DFT results

r2SCAN predicts that Ba4Pd4Si4H (No. 146) (spin polarization neglected) has a volume per atom of 23.4 Å3/atom.
r2SCAN+rVV10, against HSE06's band edges predicts that F in an interstitial position (F_i) in MgHgZn2Se4 (No. 121) has an EC − ED of 1.42 eV, a defect acceptor level above the valence band edge of 0.55 eV and a depth of the deepest CTL from the closest band edge of 0.55 eV.
r2SCAN predicts that cubic SrMoO3 has a heat of formation of -2.65 eV atom⁻¹. As measured, it has a formation enthalpy of -1280 kJ/mol.
r2SCAN predicts that GeSiTe3(10-12) (No. 162) has a work function φ of 4.86 eV.
r2SCAN+rVV10 gives Co3Ga2Ge2 (No. 166) a volume per atom of 12.6 Å3/atom.
the RPA on formation and cohesion (on r2SCAN's orbitals) predicts that Sc3TiN4 (Cmmm) has an atomisation energy per atom within the random phase approximation (RPA) of 6.43 eV atom⁻¹.
r2SCAN predicts that Zn18IrW17N36 (No. 1) has a shear modulus of 110 GPa and a Young's modulus E of 292 GPa.
r2SCAN+rVV10 gives BiScS3 (No. 11) a shear modulus of 20 GPa and a Young's modulus E of 51 GPa.
r2SCAN predicts that La6P2Se3S (No. 12) has a volume per atom of 27.8 Å3/atom.
HSE06 predicts that NdSBr (No. 14) (remark: 4f levels left out) has a calculated band gap Eg of 3.50 eV.
HSE06 gives Ag3AsSe4 (No. 31) a calculated band gap Eg of 0.77 eV.
the study of doping limits (r2SCAN+rVV10, against HSE06's band edges) predicts that AgIn3P2Te2 (No. 115) has an n-type doping limit below the conduction band minimum of 0.15 eV.